K3WAsSe3 in Pnma by r2SCANh => theoretical bandgap 2.01 eV
NaPaO3 in R-3 by DFT (r2SCAN) => theoretical bandgap 3.67 eV